Computed values

compound  symmetry  system  functional  remark  result
Hf2VCN2  Imm2  -  DFT (PBEsol)  not the ground state; doubtful; without LO-TO splitting  maximum zone-center phonon frequency (no LO-TO splitting) 686 cm-1
SrGeCl<sub>6</sub>  Fm-3m  -  hybrid DFT (HSE06)  -  B<sub>0</sub> 24 GPa
ScNiAs  F-43m  on the lattice of ScPdAs  DFT-LDA  -  theoretical energy band gap 0.4 eV
CaCdSn  P6<sub>3</sub>mc  -  WC  -  density of states within about 0.2 eV of the Fermi energy 0.121 states/eV per atom
Cd<sub>2</sub>STe  P-4m2  +3.6% uniaxial strain along [100], other dimensions held  DFT (PBEsol)  -  theoretical energy band gap 0.3 eV
Mg<sub>3</sub>Cd<sub>3</sub>Se<sub>2</sub>Te<sub>4</sub>  P3m1  +1% biaxial strain in the (0001) plane  DFT (r2SCAN)  -  strain perpendicular to the (0001) plane -0.819 %
Ba<sub>2</sub>LuVO<sub>6</sub>  Fm-3m  -  DFT (PBEsol)  -  mean clamped-ion dielectric constant 6.372; mean phonon thermal conductivity κ<sub>ph</sub> at a temperature of 300 K 4.497 W/m·K; lattice thermal conductivity (κ<sub>xx</sub> + κ<sub>yy</sub> + κ<sub>zz</sub>)/3 at 300 K with one isotope per element 4.503 W/m·K; long-wavelength refractive index n<sub>∞</sub> averaged over polarisation directions 2.524; birefringence (n<sub>e</sub> − n<sub>o</sub>) 0.000
BaTa<sub>2</sub>Se<sub>6</sub>  P-31m  -  DFT-LDA  -  C<sub>44</sub> 7.65 GPa
Ti<sub>3</sub>NbPd<sub>2</sub>  P4/mmm  -  PET-OMat-S (machine-learned potential)  -  B<sub>0</sub> 144 GPa
NaLi<sub>2</sub>BiI<sub>6</sub>  R3  +3% biaxial strain in the (0001) plane  DFT (PBEsol)  -  mean atomic volume 36 Å³/atom
Nb2SeS3  Cm  -  r2SCAN+D3(BJ)  -  enthalpy of formation -1.2 eV per atom
Ni<sub>4</sub>GaAl<sub>3</sub>  P4/mmm  -  DFT (PBEsol)  -  B<sub>0</sub> 175 GPa